Simulation summary

| Crystal | System | Functional | Remark | ²⁹Si isotropic hyperfine coupling constant [MHz] | A<sub>dip</sub>(²⁹Si) (A∥ = A<sub>iso</sub> + 2A_dip) [MHz] |
|---|---|---|---|---|---|
| Si | Au<sub>Si</sub>-O<sub>i</sub> complex, charge 0, spin 1/2, about Cs symmetry, nucleus: Si with 1 O at 1.62 Å, 2 Si at 2.33 Å and 1 Au at 2.42 Å, 3.99 Å from the atom with the most spin | HSE06 | the isotropic part lacks core polarization | 13.1 | 0.74 |